Relaxed structures from a DFT study of Ga on As's site next to interstitial H in GaAs (F-43m)

They can include metastable forms and reference structures, such as a clean host or a free molecule. Learned potentials proposed many of the starting structures, and made any amorphous part.

A periodic cell (As127Ga129H, net moment 1 μB), relaxed in DD-r2SCAN (8.6% exact exchange):
257
Lattice="-11.3152 11.3152 11.3152 11.3152 -11.3152 11.3152 11.3152 11.3152 -11.3152" pbc="T T T"
Ga 11.31 11.309 -11.306
As 12.729 9.896 -9.895
As 9.894 12.727 -9.895
Ga 11.317 8.484 -8.482
Ga 8.485 11.315 -8.482
As 7.081 7.076 -7.077
As 12.73 7.069 -7.069
As 9.904 9.902 -7.072
As 7.071 12.732 -7.07
Ga 5.675 5.668 -5.652
Ga 11.315 5.657 -5.654
Ga 16.973 5.654 -5.654
Ga 8.491 8.491 -5.658
Ga 5.66 11.32 -5.655
As 7.08 4.246 -4.242
As 18.386 4.24 -4.239
As 4.296 7.118 -4.243
As 9.901 7.073 -4.242
As 7.094 9.923 -4.245
As 4.243 12.73 -4.241
Ga 2.858 5.734 -2.855
Ga 11.314 2.827 -2.827
Ga 16.972 2.824 -2.824
Ga 5.651 2.864 -2.817
Ga 8.489 5.663 -2.823
Ga 14.145 5.651 -2.833
Ga 5.691 8.517 -2.826
Ga 11.316 8.488 -2.83
Ga 2.833 11.315 -2.824
Ga 8.5 11.33 -2.829
Ga 5.659 14.145 -2.828
Ga 2.83 16.973 -2.827
As 7.062 1.421 -1.418
As 12.729 1.413 -1.413
As 18.383 1.409 -1.409
As 9.9 4.24 -1.414
As 15.558 4.242 -1.413
As 4.24 4.278 -1.41
As 1.438 7.101 -1.384
As 7.077 7.077 -1.409
As 12.727 7.06 -1.425
As 4.248 9.904 -1.409
As 9.901 9.903 -1.416
As 1.415 12.729 -1.413
As 7.074 12.732 -1.414
As 4.244 15.558 -1.413
As 1.417 18.388 -1.414
Ga 5.652 0.005 -0.001
Ga 11.312 0.001 0
Ga 16.968 -0.002 0.001
Ga 2.818 2.839 -0.021
Ga 8.482 2.829 0
Ga 14.143 2.829 0
Ga 19.776 2.83 0.025
Ga 5.663 5.662 0.01
Ga 11.315 5.653 0
Ga 16.967 5.657 0.007
Ga 2.827 8.511 0.025
Ga 8.49 8.488 0.003
Ga 14.145 8.468 -0.018
Ga 0 11.32 0.007
Ga 5.659 11.319 0.001
Ga 2.828 14.144 0
Ga 0.004 16.973 -0.001
As 7.07 -1.413 1.414
As 12.731 -1.412 1.414
As 18.386 -1.415 1.415
As 4.234 1.423 1.404
As 9.899 1.414 1.415
As 15.556 1.416 1.415
As 1.412 4.245 1.41
As 7.076 4.243 1.421
As 12.729 4.242 1.415
As 18.368 4.245 1.433
As -1.412 7.069 1.41
As 4.245 7.078 1.42
As 9.9 7.067 1.414
As 15.554 7.072 1.417
As 1.412 9.919 1.433
As 7.072 9.901 1.415
As 12.723 9.87 1.384
As -1.415 12.733 1.417
As 4.241 12.731 1.415
As 9.899 12.729 1.415
As 1.415 15.558 1.415
As 7.069 15.556 1.414
As -1.41 18.387 1.414
Ga 5.657 -2.828 2.829
Ga 11.319 -2.827 2.829
Ga 16.973 -2.826 2.83
Ga 2.828 0.004 2.824
Ga 8.485 0 2.829
Ga 14.145 0.004 2.829
Ga -0.001 2.83 2.824
Ga 5.653 2.829 2.824
Ga 11.314 2.828 2.83
Ga 16.962 2.829 2.84
Ga -2.828 5.658 2.827
Ga 2.827 5.658 2.824
Ga 8.489 5.655 2.833
Ga 14.141 5.656 2.831
Ga -0.001 8.485 2.827
Ga 5.658 8.488 2.833
Ga 11.313 8.478 2.826
Ga -2.825 11.31 2.829
Ga 2.828 11.325 2.84
Ga 8.483 11.314 2.83
Ga 0.001 14.146 2.831
Ga 5.653 14.143 2.829
Ga -2.821 16.974 2.826
Ga 2.829 16.973 2.83
As 7.074 -4.246 4.247
As 4.242 -1.412 4.241
As 9.903 -1.417 4.247
As 15.561 -1.408 4.241
As 1.415 1.416 4.24
As 7.069 1.415 4.241
As 12.729 1.414 4.245
As -1.414 4.244 4.241
As 4.241 4.242 4.24
As 9.903 4.242 4.247
As -4.241 7.07 4.244
As 1.413 7.071 4.241
As 7.07 7.068 4.244
As 12.728 7.071 4.245
As -1.413 9.898 4.244
As 4.24 9.901 4.245
As 9.896 9.891 4.238
As -4.238 12.726 4.242
As 7.064 12.727 4.241
As -1.414 15.559 4.245
As 4.243 15.559 4.244
As 12.743 -4.246 4.254
As 15.552 4.244 4.251
As 1.413 12.735 4.251
Ga 11.224 -5.567 5.638
Ga 2.829 -2.828 5.657
Ga 8.463 -2.806 5.658
Ga 14.16 -2.821 5.666
Ga 0.003 0.003 5.656
Ga 5.648 0.009 5.656
Ga 11.318 -0.001 5.661
Ga -2.828 2.832 5.656
Ga 2.825 2.832 5.654
Ga 8.485 2.828 5.657
Ga 14.142 2.828 5.661
Ga -5.657 5.657 5.659
Ga -0.003 5.66 5.655
Ga 5.654 5.654 5.656
Ga 11.315 5.657 5.661
Ga -2.831 8.488 5.657
Ga 2.825 8.485 5.656
Ga 8.481 8.481 5.658
Ga 14.144 8.483 5.658
Ga -5.66 11.317 5.659
Ga 0 11.314 5.659
Ga 5.653 11.312 5.66
Ga 11.304 11.297 5.663
Ga -2.826 14.143 5.658
Ga 2.829 14.145 5.661
Ga 8.477 14.128 5.666
As 4.243 -4.245 7.07
As 9.861 -4.204 7.114
As 1.414 -1.414 7.071
As 7.057 -1.4 7.078
As 12.732 -1.414 7.076
As -1.406 1.423 7.07
As 4.237 1.42 7.073
As 9.902 1.414 7.07
As -4.243 4.244 7.073
As 1.411 4.246 7.07
As 7.071 4.242 7.071
As 12.732 4.244 7.073
As -7.071 7.072 7.074
As -1.417 7.074 7.073
As 4.234 7.063 7.07
As 9.899 7.071 7.073
As -4.246 9.903 7.074
As 1.413 9.9 7.073
As 7.049 9.878 7.07
As 12.726 9.893 7.073
As -7.079 12.736 7.092
As -1.415 12.728 7.074
As 4.242 12.729 7.074
As 9.854 12.676 7.072
As 1.413 15.555 7.073
Ga 12.586 -6.929 7.313
Ga 8.475 -5.673 8.515
Ga 5.654 -2.832 8.487
Ga 11.33 -2.818 8.515
Ga 2.827 0 8.485
Ga 8.489 0.003 8.487
Ga 0.002 2.834 8.486
Ga 5.657 2.83 8.485
Ga 11.321 2.827 8.482
Ga -2.83 5.66 8.487
Ga 2.823 5.655 8.486
Ga 8.485 5.656 8.485
Ga -5.663 8.491 8.488
Ga -0.003 8.487 8.487
Ga 5.643 8.472 8.486
Ga 11.31 8.483 8.492
Ga -2.834 11.32 8.488
Ga 2.827 11.313 8.487
Ga 8.455 11.281 8.489
As 12.694 -9.898 9.905
As 9.871 -7.096 9.931
As 7.063 -4.241 9.909
As 4.241 -1.417 9.897
As 9.898 -1.406 9.909
As 1.414 1.415 9.9
As 7.074 1.416 9.897
As -1.415 4.245 9.902
As 4.242 4.243 9.9
As 9.912 4.245 9.89
As -4.245 7.075 9.902
As 1.412 7.072 9.902
As 7.069 7.071 9.9
As -7.079 9.91 9.897
As -1.418 9.902 9.902
As 4.24 9.898 9.901
As 9.895 9.896 9.906
Ga 11.316 -5.659 11.301
Ga 8.487 -2.83 11.318
Ga -0.001 0 11.312
Ga 5.662 -0.006 11.306
Ga -2.829 2.83 11.315
Ga 2.834 2.823 11.312
Ga 8.505 2.827 11.297
Ga -5.659 5.66 11.315
Ga 0 5.657 11.315
Ga 5.657 5.658 11.312
Ga -8.487 8.491 11.315
Ga -2.83 8.487 11.318
Ga 2.827 8.486 11.315
Ga 8.484 8.482 11.318
As 7.072 -1.415 12.73
As 4.251 1.406 12.72
As 1.418 4.239 12.726
As 7.102 4.249 12.699
As -7.073 7.074 12.73
As -1.412 7.069 12.736
As 4.243 7.074 12.73
Ga 5.662 -2.833 14.144
Ga 2.837 -0.054 14.093
Ga 0.008 2.824 14.138
Ga 5.711 2.821 14.093
Ga 2.833 5.649 14.138
Ga -2.831 5.653 14.144
As 1.409 1.333 15.492
As 4.324 4.248 15.492
As 4.246 -1.42 15.557
As -1.413 4.229 15.569
Ga 2.984 2.673 16.751
H 1.877 3.78 17.204
Ga 2.793 0.007 19.814
Ga -0.078 2.799 19.775

A periodic cell (As127Ga129H, charge -1), relaxed in DD-r2SCAN (8.6% exact exchange):
257
Lattice="-11.3152 11.3152 11.3152 11.3152 -11.3152 11.3152 11.3152 11.3152 -11.3152" pbc="T T T"
Ga 11.316 8.488 -8.49
Ga 8.487 11.316 -8.489
As 7.083 7.081 -7.071
As 12.728 7.071 -7.073
As 9.904 9.905 -7.074
As 7.071 12.729 -7.072
Ga 16.967 5.659 -5.654
Ga 8.492 8.492 -5.659
Ga 14.14 8.487 -5.657
Ga 5.657 11.313 -5.657
As 7.071 4.246 -4.24
As 18.381 4.247 -4.24
As 4.245 7.066 -4.241
As 9.901 7.073 -4.244
As 15.554 7.072 -4.243
As 7.073 9.9 -4.242
As 4.244 12.728 -4.242
As 7.069 15.559 -4.245
Ga 5.695 2.821 -2.79
Ga 16.97 2.831 -2.824
Ga 14.14 5.646 -2.838
Ga 8.486 5.655 -2.831
Ga 5.655 8.482 -2.83
Ga 11.314 8.484 -2.828
Ga 2.828 11.313 -2.828
Ga 8.487 11.312 -2.827
Ga 5.657 14.144 -2.828
Ga 2.831 16.979 -2.831
As 7.102 1.41 -1.383
As 12.729 1.415 -1.413
As 18.369 1.416 -1.397
As 4.246 4.246 -1.414
As 9.901 4.242 -1.412
As 15.555 4.244 -1.413
As 1.415 7.081 -1.402
As 7.072 7.071 -1.413
As 12.728 7.053 -1.431
As 4.243 9.9 -1.413
As 9.901 9.9 -1.412
As 1.414 12.729 -1.415
As 7.069 12.728 -1.416
As 4.241 15.559 -1.417
As 1.415 18.376 -1.402
Ga 11.318 -0.002 0.003
Ga 16.963 0.002 0.011
Ga 2.826 2.827 -0.01
Ga 8.505 2.826 0.019
Ga 14.141 2.831 0.003
Ga 5.655 5.655 0
Ga 11.313 5.657 0
Ga 2.826 8.492 0.007
Ga 8.488 8.482 0.002
Ga 14.14 8.463 -0.019
Ga -0.003 11.316 0.001
Ga 5.658 11.312 0.002
Ga 2.829 14.143 -0.001
Ga 8.486 14.135 0
Ga 0.002 16.967 0.006
Ga 5.657 16.971 -0.002
As 7.07 -1.412 1.417
As 12.731 -1.417 1.417
As 18.385 -1.415 1.415
As 4.24 1.415 1.411
As 9.915 1.412 1.43
As 15.551 1.416 1.423
As 1.413 4.242 1.411
As 7.073 4.242 1.416
As 12.73 4.247 1.418
As -1.416 7.072 1.416
As 4.242 7.073 1.416
As 9.903 7.072 1.417
As 1.412 9.905 1.419
As 7.073 9.9 1.416
As 12.756 9.868 1.392
As 4.243 12.729 1.414
As 9.894 12.699 1.409
As 1.414 15.553 1.419
As -1.414 18.387 1.414
Ga 5.642 -2.813 2.829
Ga 2.823 0.004 2.824
Ga 8.488 -0.002 2.832
Ga 14.143 -0.002 2.835
Ga 0 2.827 2.825
Ga 5.656 2.826 2.826
Ga 11.324 2.832 2.838
Ga 16.971 2.832 2.832
Ga -2.824 5.652 2.831
Ga 2.826 5.655 2.826
Ga 8.486 5.657 2.828
Ga 14.143 5.668 2.831
Ga -0.004 8.488 2.83
Ga 5.658 8.484 2.829
Ga 11.314 8.502 2.829
Ga 2.828 11.316 2.83
Ga -0.004 14.143 2.83
Ga 5.658 14.142 2.829
Ga 2.829 16.97 2.831
Ga 8.488 11.291 2.859
As 7.044 -4.215 4.25
As 4.232 -1.404 4.245
As 9.903 -1.417 4.245
As 15.558 -1.419 4.245
As 1.411 1.415 4.242
As 7.072 1.415 4.243
As -1.411 4.238 4.244
As 4.235 4.235 4.241
As 9.903 4.247 4.245
As 15.557 4.248 4.245
As -4.231 7.06 4.245
As 1.413 7.071 4.242
As 7.055 7.053 4.243
As 12.731 7.082 4.245
As -1.419 9.901 4.243
As 4.244 9.901 4.242
As 1.413 12.73 4.24
As 7.068 12.728 4.246
As -1.419 15.557 4.243
As 4.243 15.556 4.244
As 12.736 1.415 4.25
As 9.877 9.868 4.27
Ga 11.285 11.341 5.646
Ga 8.49 -2.83 5.663
Ga 14.146 -2.838 5.66
Ga 0 0.001 5.658
Ga 5.658 0.001 5.658
Ga 11.321 -0.002 5.657
Ga -2.83 2.828 5.658
Ga 2.826 2.823 5.658
Ga 8.489 2.831 5.655
Ga 14.147 2.833 5.662
Ga 5.647 5.646 5.654
Ga -5.66 5.664 5.66
Ga 0.001 5.655 5.658
Ga 11.317 5.668 5.657
Ga -2.829 8.483 5.661
Ga 2.828 8.487 5.654
Ga 8.467 8.463 5.655
Ga -0.005 11.32 5.652
Ga 5.658 11.311 5.662
Ga -2.84 14.143 5.656
Ga 2.829 14.138 5.655
Ga 8.48 14.136 5.67
Ga -0.003 16.971 5.655
As 12.755 -7.075 7.077
As 9.905 -4.249 7.072
As 1.412 -1.414 7.073
As 7.074 -1.414 7.072
As 12.731 -1.419 7.073
As -1.416 1.414 7.073
As 4.244 1.414 7.073
As 9.909 1.416 7.065
As 1.415 4.241 7.073
As 7.073 4.244 7.07
As 12.73 4.248 7.072
As -1.412 7.07 7.073
As 4.242 7.072 7.068
As 9.9 7.071 7.078
As -4.241 9.898 7.071
As 1.415 9.911 7.061
As 7.07 9.896 7.076
As 12.702 9.897 7.08
As -7.012 12.733 7.133
As -1.419 12.73 7.07
As 4.243 12.729 7.074
As 9.869 12.72 7.097
As 1.411 15.55 7.064
Ga 8.487 -5.658 8.49
Ga 14.13 -5.654 8.492
Ga 5.657 -2.829 8.486
Ga 11.315 -2.832 8.49
Ga 2.833 -0.005 8.488
Ga 8.497 0.002 8.477
Ga 0 2.827 8.488
Ga 5.662 2.831 8.484
Ga 11.317 2.832 8.485
Ga -2.832 5.656 8.486
Ga 2.831 5.659 8.482
Ga 8.489 5.657 8.486
Ga -5.659 8.487 8.486
Ga 0 8.502 8.471
Ga 5.656 8.486 8.487
Ga 11.329 8.48 8.495
Ga -2.83 11.313 8.486
Ga 2.829 11.316 8.488
Ga 8.466 11.324 8.503
Ga -0.004 14.141 8.486
As 9.902 -7.074 9.901
As 7.072 -4.243 9.902
As 4.247 -1.419 9.899
As 9.901 -1.414 9.9
As 1.416 1.413 9.898
As 7.089 1.416 9.884
As -1.417 4.243 9.9
As 4.246 4.247 9.895
As 9.902 4.242 9.903
As -4.244 7.072 9.901
As 1.42 7.1 9.874
As 7.072 7.072 9.901
As -7.074 9.898 9.904
As -1.413 9.903 9.899
As 4.242 9.901 9.904
As 9.898 9.9 9.898
Ga 8.486 -8.485 11.315
Ga 5.657 -5.658 11.319
Ga 11.311 -5.656 11.315
Ga 8.483 -2.826 11.318
Ga 0.029 -0.024 11.318
Ga 5.673 0.009 11.296
Ga 2.84 2.821 11.31
Ga 8.485 2.83 11.315
Ga 0 5.699 11.272
Ga 5.66 5.657 11.317
Ga -8.483 8.483 11.316
Ga -2.831 8.492 11.314
Ga 2.833 8.486 11.319
Ga 8.489 8.49 11.313
Ga -5.658 11.313 11.315
As 9.901 -9.902 12.727
As 7.073 -7.074 12.731
As 4.249 -4.244 12.73
As 7.068 -1.415 12.728
As 4.268 1.405 12.699
As 9.897 1.413 12.731
As -4.245 4.243 12.728
As 7.071 4.241 12.732
As 1.416 4.3 12.662
As -7.072 7.07 12.733
As -1.42 7.078 12.724
As 4.242 7.066 12.734
As -9.902 9.901 12.725
Ga -0.149 3.001 13.996
Ga 2.816 0.026 14.114
Ga 8.475 0.002 14.146
Ga 5.639 2.832 14.145
Ga -2.873 5.699 14.145
Ga 8.485 5.659 14.141
Ga 0 8.481 14.145
Ga 5.66 8.483 14.144
Ga 5.666 -2.835 14.158
Ga 2.835 5.642 14.158
H 0.957 2.626 15.102
As 4.251 -1.418 15.531
As 7.061 1.414 15.559
As 4.247 4.24 15.585
As -1.483 4.3 15.561
As 1.413 7.066 15.558
Ga 1.579 1.225 15.724
Ga 2.826 -2.799 16.971
Ga 5.643 -0.007 16.976
Ga 2.858 2.766 17.003
Ga 0.013 5.642 16.98
Ga 5.662 5.661 16.96
As 4.238 -4.234 18.383
Ga 2.831 -0.007 19.787
Ga 0 2.832 19.784
As 1.414 1.414 21.206
Ga 0.001 0.002 22.62

A periodic cell (As127Ga129H, charge +1), relaxed in r2SCAN:
257
Lattice="-11.3358 11.3358 11.3358 11.3358 -11.3358 11.3358 11.3358 11.3358 -11.3358" pbc="T T T"
As 9.911 12.749 -9.908
Ga 11.334 8.502 -8.5
Ga 8.498 11.332 -8.494
As 7.097 7.09 -7.091
As 12.752 7.084 -7.084
As 9.923 9.919 -7.083
As 7.084 12.756 -7.082
Ga 5.694 5.679 -5.664
Ga 11.335 5.668 -5.665
Ga 16.995 5.661 -5.662
Ga 8.509 8.506 -5.666
Ga 14.167 8.502 -5.669
Ga 5.673 11.343 -5.663
As 7.096 4.254 -4.251
As 4.318 7.142 -4.254
As 15.583 7.083 -4.252
As 7.111 9.944 -4.253
As 12.751 4.247 -4.249
As 18.411 4.244 -4.244
As 9.921 7.086 -4.25
As 4.253 12.756 -4.248
Ga 2.869 5.793 -2.858
Ga 11.334 2.83 -2.831
Ga 16.995 2.823 -2.824
Ga 5.658 2.873 -2.83
Ga 8.507 5.673 -2.828
Ga 14.168 5.66 -2.837
Ga 5.711 8.543 -2.824
Ga 11.337 8.502 -2.835
Ga 2.844 11.344 -2.824
Ga 8.519 11.352 -2.834
Ga 5.671 14.173 -2.833
Ga 2.837 17.005 -2.831
As 7.072 1.426 -1.423
As 12.753 1.413 -1.413
As 18.413 1.408 -1.409
As 9.919 4.247 -1.415
As 15.584 4.25 -1.414
As 4.236 4.286 -1.421
As 1.443 7.123 -1.371
As 7.092 7.09 -1.411
As 12.75 7.073 -1.427
As 4.259 9.926 -1.409
As 9.92 9.92 -1.419
As 1.418 12.755 -1.414
As 7.088 12.756 -1.417
As 4.254 15.586 -1.413
As 1.42 18.42 -1.415
Ga 5.659 0.008 -0.005
Ga 11.328 -0.001 0.001
Ga 16.996 -0.005 0.005
Ga 22.657 -0.001 0.006
Ga 8.495 2.836 -0.002
Ga 14.167 2.833 0.002
Ga 19.801 2.826 0.038
Ga 2.817 2.85 -0.018
Ga 5.668 5.682 0.006
Ga 11.336 5.664 0
Ga 16.996 5.664 0.01
Ga 2.842 8.538 0.038
Ga 8.508 8.505 0.005
Ga 14.172 8.481 -0.019
Ga 0.003 11.343 0.01
Ga 5.673 11.343 0.005
Ga 2.834 14.172 0.003
Ga 0.004 17.003 0
As 1.416 -1.416 1.418
As 7.083 -1.415 1.416
As 12.76 -1.419 1.419
As 18.42 -1.418 1.418
As 4.241 1.426 1.404
As 9.917 1.417 1.418
As 15.584 1.418 1.419
As 12.752 4.25 1.418
As 1.414 4.254 1.419
As 7.084 4.251 1.418
As 18.399 4.252 1.44
As -1.415 7.082 1.416
As 4.254 7.092 1.428
As 9.919 7.079 1.416
As 15.583 7.084 1.42
As 1.415 9.94 1.44
As 7.085 9.919 1.418
As 12.747 9.886 1.385
As 9.915 12.748 1.412
As -1.417 12.756 1.42
As 4.249 12.755 1.419
As 1.417 15.587 1.418
As 7.086 15.579 1.419
As -1.412 18.42 1.416
Ga 5.665 -2.83 2.831
Ga 11.33 -2.826 2.826
Ga 17.007 -2.833 2.835
Ga 2.831 0.005 2.827
Ga 8.498 0.003 2.831
Ga 14.17 0.007 2.836
Ga -0.002 2.833 2.834
Ga 5.662 2.836 2.827
Ga 11.335 2.836 2.835
Ga 16.991 2.833 2.849
Ga -2.833 5.667 2.835
Ga 2.834 5.669 2.834
Ga 8.502 5.669 2.835
Ga 14.168 5.666 2.836
Ga 0 8.501 2.835
Ga 5.671 8.505 2.842
Ga 11.335 8.492 2.831
Ga -2.828 11.329 2.833
Ga 2.834 11.348 2.849
Ga 8.5 11.332 2.835
Ga 0.002 14.171 2.836
Ga 5.66 14.169 2.836
Ga -2.824 17.004 2.831
Ga 2.831 17.004 2.835
As 4.25 -1.416 4.249
As 15.593 -1.406 4.246
As 1.418 1.417 4.25
As 7.084 1.417 4.249
As 4.25 4.249 4.25
As 9.913 9.906 4.244
As -4.244 12.75 4.249
As 7.073 12.746 4.246
As 7.086 -4.26 4.259
As 12.795 -4.257 4.263
As 9.927 -1.419 4.259
As 12.752 1.42 4.252
As -1.417 4.251 4.251
As 9.919 4.251 4.252
As 15.58 4.253 4.259
As -4.249 7.083 4.253
As 1.416 7.084 4.251
As 7.084 7.08 4.252
As 12.752 7.082 4.252
As -1.416 9.917 4.253
As 4.248 9.919 4.254
As 1.415 12.759 4.259
As -1.415 15.587 4.252
As 4.247 15.587 4.252
Ga 11.177 -5.509 5.55
Ga 8.486 -2.818 5.657
Ga 14.197 -2.806 5.687
Ga 0.003 0.001 5.667
Ga 5.666 0.001 5.661
Ga 11.342 0.008 5.674
Ga -2.833 2.836 5.668
Ga 2.835 2.833 5.664
Ga 8.501 2.836 5.667
Ga 14.169 2.836 5.673
Ga -5.667 5.667 5.669
Ga -0.003 5.67 5.665
Ga 5.666 5.665 5.667
Ga 11.336 5.669 5.671
Ga -2.839 8.507 5.665
Ga 2.831 8.5 5.668
Ga 8.497 8.494 5.67
Ga 14.171 8.496 5.667
Ga 0 11.334 5.669
Ga 5.66 11.33 5.673
Ga 11.324 11.309 5.672
Ga 8.473 14.142 5.687
Ga -2.829 14.168 5.667
Ga 2.831 14.17 5.673
As 1.417 -1.417 7.084
As 7.083 -1.416 7.095
As 12.759 -1.408 7.092
As -1.408 1.426 7.082
As 4.252 1.415 7.085
As 9.92 1.42 7.084
As -4.25 4.252 7.085
As 1.416 4.251 7.082
As 7.085 4.25 7.084
As 12.756 4.253 7.087
As -7.083 7.084 7.087
As -1.422 7.089 7.084
As 4.241 7.075 7.082
As 9.917 7.083 7.086
As -4.26 9.928 7.085
As 1.415 9.917 7.085
As 7.06 9.893 7.083
As 12.749 9.907 7.085
As 9.861 12.685 7.081
As -1.417 12.75 7.087
As 4.247 12.751 7.088
As 9.905 -4.238 7.156
Ga 12.651 -6.984 7.384
Ga 8.476 -5.701 8.543
Ga 5.662 -2.841 8.503
Ga 11.368 -2.808 8.543
Ga 2.834 -0.003 8.498
Ga 8.509 0.005 8.503
Ga 0.005 2.838 8.499
Ga 5.671 2.833 8.498
Ga 11.343 2.835 8.499
Ga -2.836 5.671 8.499
Ga 2.83 5.663 8.499
Ga 8.501 5.666 8.501
Ga -5.676 8.509 8.5
Ga -0.003 8.503 8.499
Ga 5.651 8.485 8.502
Ga 11.33 8.496 8.508
Ga -2.842 11.343 8.5
Ga 2.83 11.332 8.503
Ga 8.46 11.292 8.512
As 12.717 -9.905 9.914
As 7.075 -4.249 9.93
As 4.25 -1.421 9.914
As 9.916 -1.407 9.93
As 1.418 1.415 9.915
As 7.089 1.417 9.914
As 4.252 4.25 9.915
As -1.418 4.253 9.915
As 9.93 4.253 9.909
As -4.253 7.089 9.919
As 1.415 7.085 9.915
As 7.083 7.083 9.917
As -7.095 9.932 9.913
As -1.421 9.92 9.919
As 4.247 9.915 9.919
As 9.913 9.911 9.925
As 9.88 -7.111 9.965
Ga 11.337 -5.67 11.331
Ga 8.504 -2.837 11.341
Ga 0.002 -0.004 11.329
Ga 5.676 -0.009 11.324
Ga -2.831 2.834 11.33
Ga 2.845 2.823 11.324
Ga 8.523 2.831 11.317
Ga -5.668 5.675 11.337
Ga 0.002 5.665 11.325
Ga 5.671 5.665 11.329
Ga -8.505 8.508 11.334
Ga -2.838 8.506 11.333
Ga 2.833 8.499 11.33
Ga 8.498 8.495 11.341
As 4.261 1.406 12.74
As 1.423 4.244 12.739
As 7.117 4.256 12.721
As 4.255 7.089 12.747
As 7.086 -1.419 12.753
As -7.085 7.086 12.754
As -1.411 7.078 12.756
Ga 2.848 -0.059 14.113
Ga 0.019 2.817 14.143
Ga 5.727 2.82 14.113
Ga 2.851 5.648 14.143
Ga 5.674 -2.84 14.169
Ga -2.842 5.674 14.162
As 1.408 1.329 15.515
As 4.338 4.259 15.515
As 4.253 -1.424 15.585
As -1.412 4.208 15.599
Ga 2.978 2.689 16.754
Ga 5.658 0.009 16.999
H 1.857 3.811 17.231
As 4.228 1.44 18.436
Ga 2.794 0.009 19.842
Ga -0.126 2.799 19.814
